Simulation summary

* SnPtS [Pca2₁, #29]: HSE06+SOC thermoelectric power of the undoped crystal at 600 K with density-of-states scattering -724 μV/K, thermoelectric power of the undoped crystal at 900 K with density-of-states scattering -462 μV/K
* KVOF3 [Pnma], at 300 K: r²SCAN+U frequency at which the normalised accumulated lattice thermal conductivity for 100 nm crystallites reaches 50% 58 cm^-1, frequency at which the normalised accumulated lattice thermal conductivity for 100 nm crystallites reaches 90% 401 cm^-1
* BaSrPdF6 [Aea2]: DFT-r2SCAN highest electromechanical coupling k² in the thickness-shear mode 0.6 %, maximum effective transverse piezoelectric coefficient e31,f 0.11 C/m², maximum energy harvesting figure of merit 0.19 GPa
* V₃ScO₉ [C2/c, #15], conduction electrons: HSE06+SOC S at carrier concentration 1e+18 cm⁻³ and T = 600 K -668 μV/K, S at carrier concentration 1e+19 cm⁻³ and T = 600 K -470 μV/K, S at carrier concentration 1e+20 cm⁻³ and T = 600 K -276 μV/K, S at carrier concentration 1e+21 cm⁻³ and T = 600 K -110 μV/K
* Ag₂O₃ (silver(III) oxide) [Fdd2, #43]: DFT-r2SCAN frequency of the strongest IR mode 578 cm^-1, highest infrared intensity among the vibrational modes 631 km/mol, sum of IR intensities 1650 km/mol, ωLO,max 615 cm^-1
* Hg₂CuBSe₄ [I4̄, #82], hole-type charge carriers: r²SCAN+SOC (remark: The undoped crystal's own electrons and holes change the coefficient by 10 μV/K or more up to 10¹⁹ per cm³ at 300 K, up to 10²⁰ at 600 K and up to 10²⁰ at 900 K, and the second set's often at heavier doping and lower temperature too. Those values, of which some even have their sign reversed, hang on the gap, and on giving electrons and holes the same relaxation time. r2SCAN usually makes a gap too narrow) S at carrier concentration 1e+18 cm⁻³ and T = 300 K -51 μV/K, S at carrier concentration 1e+19 cm⁻³ and T = 300 K 213 μV/K, S at carrier concentration 1e+20 cm⁻³ and T = 300 K 156 μV/K, S at carrier concentration 1e+21 cm⁻³ and T = 300 K 74 μV/K
* Ag2ZrTeO6 [R-3]: DFT-r2SCAN average volume per atom 12.3 Å^3/atom
* ZrSrN₂ [P4/nmm, #129]: DFT-r2SCAN (remark: without LO-TO splitting) top zone-centre optical mode 738 cm^-1
* C₁₂H₂₄INaO₆ [R3̄, #148]: r²SCAN+rVV10 root mean square atomic displacement (O, ∥ c, 298 K) 0.166 Å, rms thermal displacement of O atoms normal to the c axis at 298 K 0.165 Å, root mean square atomic displacement (I, ∥ c, 298 K) 0.167 Å, rms thermal displacement of I atoms normal to the c axis at 298 K 0.254 Å
* Ba2ZnSb2 [Cmc21]: r²SCAN+rVV10 (remark: without LO-TO splitting) top zone-centre optical mode 146 cm^-1
* WCrCoO₆ [P4₂nm, #102], T/K = 600: r²SCAN+U cubic anharmonicity of the forces at classical thermal amplitudes as a percentage of the harmonic term 20, four-phonon share of heat-carrying phonon scattering in per cent 6, coherence contribution to lattice thermal conductivity in percent 5
* W₂InCuO₈ [C2/c, #15]: DFT-r2SCAN frequency of the strongest IR mode 745 cm^-1, highest infrared intensity among the vibrational modes 2682 km/mol, sum of IR intensities 12478 km/mol, ωLO,max 853 cm^-1